Q: What does LDA give for the B2 TlLa (110) surface (13.9 Å slab) (remark: doubtful: it includes the strain energy of another functional's geometry)?
A: The surface energy per unit area is 0.92 J/m2.

Task: estimate the PET-MAD-S 1.6 (machine-learned potential) result for the Al₃InP₂Sb₂ (112̄0) surface (space group R3m) (6.3 Å slab).
Answer: surface energy per unit area 0.68 J/m2

Q: What does PET-MAD-S 1.6 (machine-learned potential) give for the CuPd₇P₂ (100) surface (space group I4/mmm) (5.8 Å slab)?
A: The surface energy per unit area is 1.37 J/m2.

Task: estimate the WC result for the ordered ZnSe₀.₅Te₀.₅ (110) surface (space group I4̄2d) (14.5 Å slab) (remark: doubtful: it includes the strain energy of another functional's geometry).
Answer: surface energy per unit area 0.42 J/m2

Q: What does optB88-vdW give for the (11-20) surface of CoNi2InSb (space group P-6m2) (8.2 Å film)?
A: The surface energy per unit area is 1.28 J/m2.

Task: estimate the GGA-PBEsol result for the orthorhombic iridium monosilicide (010) surface (8.1 Å slab).
Answer: surface energy per unit area 2.17 J/m2

Task: estimate the r²SCAN result for the AlCr₄GeC₂ (112̄0) surface (space group P6̄m2) (4.3 Å slab) (remark: doubtful: the reference from which the result counts may be unsound).
Answer: surface energy per unit area 1.89 J/m2

Task: estimate the EAM (force field) result for the Ag₃Zr₄ (100) surface (space group I4/mmm) (5.0 Å slab).
Answer: surface energy per unit area 1.48 J/m2